First-principles data

Sn4Pb2SSe5 (space group Cm), ε_[001] = -1%, uniaxial; MACE-MPA-0 (machine-learned potential); energy difference ΔE with respect to the unstrained lattice: 0.319 meV/atom; applied uniaxial stress (σ > 0 for tension): -0.361 GPa